DFT results

M-type GdTaO4 (C2/c), O 1s core level, reference: IrO2, in space group 136 / DFT-r2SCAN / electron binding energy with the valence band edge Ev taken as zero 527.85 eV / shift in binding energy -2.15 eV / ΔBE (initial-state contribution) -3.65 eV / core-hole screening contribution to the binding energy shift 1.50 eV